Simulation summary

Compound	Space group	Case	Method	Remark	Result	experiment
Sc2Se2Te	-	2D sheet	LDA	-	VBM depth below vacuum 5.7 eV	-
cubic MoGe	P213	+2% biaxial strain in the (001) plane	GGA-PBE	-	density ρ 8.713 g cm⁻³; average nearest-neighbor distance ⟨dNN⟩ 2.523 Å; shortest Ge nearest-neighbour distance 2.523 Å; first-shell Ge bond distance (max.) 3.148 Å; εzz (z normal to the (001) plane) -1.206 %	-
Sn3PbO4	-	sheet, -1.6% uniaxial strain in its plane, at right angles to a shortest lattice vector	optB86b-vdW	doubtful	VBM depth below vacuum 5.6 eV	-
rhombohedral TaSi4C5	R3m	-	PET-OMat-S (machine-learned potential)	-	G_VRH 122.3 GPa; Young's modulus (Voigt–Reuss–Hill average) 305.1 GPa; C11 413.7 GPa; C12 106.8 GPa; C13 75.80 GPa; C33 468.1 GPa	-
orthorhombic Sc2Mo4Al3C3	Cmcm	-0.8% biaxial strain in the (001) plane	GGA-PBE	-	lattice parameter along the a axis 9.318 Å; b lattice parameter 5.342 Å; length of lattice vector c 13.63 Å; density ρ 5.784 g cm⁻³; average nearest-neighbor distance ⟨dNN⟩ 2.261 Å; shortest Al nearest-neighbour distance 2.675 Å	-
orthorhombic LiTaO3	Cmcm	-	r²SCAN	-	energy relative to the R3c phase 198.5 meV per atom	-
La2PtTiS6	Fm-3m	on the lattice of La2NiTiS6	GGA-PBEsol	-	density of states within about 0.2 eV of the Fermi energy 0.453 states/eV per atom	-
orthorhombic SnHfSi2O8	Cmmm	-	GGA-PBEsol	doubtful: it includes the strain energy of another functional's geometry	formation energy from the elements -2.6 eV per atom	-
rhombohedral TaV2MoSe6	R3	+2.25% biaxial strain in the (0001) plane, other dimensions held	revTPSS	doubtful	net magnetization 0.3 Bohr magnetons per atom	-
trigonal Co2NiSi6	P-3m1	-	LDA	-	lattice parameter along the a axis 3.754 Å; length of lattice vector c 9.145 Å; density ρ 5.134 g cm⁻³; average nearest-neighbor distance ⟨dNN⟩ 2.272 Å	-
monoclinic Si4C3Ge	Cm	+1.2% shear strain between [100] and [010]	GGA-PBE	-	average nearest-neighbor distance ⟨dNN⟩ 1.970 Å; shortest Ge nearest-neighbour distance 2.247 Å; first-shell Ge bond distance (max.) 2.264 Å	-
rhombohedral SnGeTe2	R3m	+1% biaxial strain in the (0001) plane	GGA-PBEsol	-	εzz (z normal to the (0001) plane) -1.029 %	-
monoclinic Zr2NbWC4	C2/m	-1.2% uniaxial strain along [100]	GGA-PBE	-	calculated bandgap 0.0 eV	-
trigonal MgZnO2	P-3m1	+2.4% uniaxial strain along [11-20]	r²SCAN	-	lattice parameter along the a axis 2.999 Å; length of lattice vector c 14.61 Å; density ρ 5.248 g cm⁻³; average nearest-neighbor distance ⟨dNN⟩ 2.094 Å; shortest Mg nearest-neighbour distance 2.084 Å; first-shell Mg bond distance (max.) 2.138 Å	-
orthorhombic TiMo3N2	Imm2	+0.75% shear strain between [010] and [100]	r²SCAN	-	calculated bandgap 0.0 eV	-
Zr3GeO8	Amm2	on the lattice of Zr3HfO8	HSE06@PBE	-	calculated bandgap 3.7 eV	-
Fe3Si	Fm-3m	-	GGA-PBEsol	-	lattice parameter along the a axis 5.556 Å; density ρ 7.575 g cm⁻³; average nearest-neighbor distance ⟨dNN⟩ 2.406 Å	a = 5.64 Å, density 7.191 g/cm³ (single crystal, 293 K)
trigonal Ga3Al5As8	P3m1	-	rSCAN	-	calculated minimum direct energy gap 1.337 eV	-
orthorhombic ScIn2GaN4	Cmmm	+1.5% uniaxial strain along [001]	GGA-PBE	-	elastic strain energy 1.393 meV per atom; σ_uniaxial (tensile > 0) 2.642 GPa	-
trigonal CuGaS2	P3m1	-2% biaxial strain in the (0001) plane	GGA-PBE	doubtful	density of states within about 0.2 eV of the Fermi energy 0.089 states/eV per atom	-
monoclinic SnSi2O6	C2	on the lattice of TiSi2O6	GGA-PBEsol	-	calculated minimum direct energy gap 3.490 eV	-
trigonal Hf2TiSe4Te2	P3m1	+0.8% biaxial strain in the (0001) plane	rev-vdW-DF2	doubtful	density of states within about 0.2 eV of the Fermi energy 0.202 states/eV per atom	-
tetragonal InGaAl2N4	I-42m	+2.25% shear strain between [100] and [001]	GGA-PBE	-	elastic strain energy 2.549 meV per atom; τ 2.996 GPa	-
Sc2YN3	Immm	-	HSE	-	calculated bandgap 1.0 eV	-
tetragonal NaLiAl2Se4	P4/mmm	-	PET-OMAD-S (machine-learned potential)	-	B0 61 GPa	-
beta-HgS	-	-	r²SCAN	doubtful	average nearest-neighbor distance ⟨dNN⟩ 2.577 Å	-
Cd2SeTe	P3m1	-	GGA-PBE	-	V/N 33 Å³/atom	-
tetragonal Ni9Pt2Pd	P4/mmm	-	SevenNet-l3i5 (machine-learned potential)	-	V/N 12 Å³/atom	-
tetragonal Mg2CdZnSe4	P4mm	-	RPBE	-	hole eff. mass (directional harmonic avg.) 0.496 m_e	-
HgTe	P3221	-	PBE+D3(BJ)	doubtful	electron band mass 0.29 m_e	HgTe (F-43m): electron mass 0.029 m_e
orthorhombic GaAlP2	Pmn21	-1.5% biaxial strain in the (001) plane	GGA-PBEsol	-	V/N 20 Å³/atom	-
VSnSe4	-	2D sheet, -2% uniaxial strain in its plane, at right angles to a shortest lattice vector	GGA-PBEsol	-	lattice parameter along the a axis 3.483 Å; b lattice parameter 6.440 Å; average nearest-neighbor distance ⟨dNN⟩ 2.512 Å; thickness d from the bottommost to the topmost atom 3.154 Å; shortest V nearest-neighbour distance 2.457 Å; first-shell V bond distance (max.) 2.505 Å	-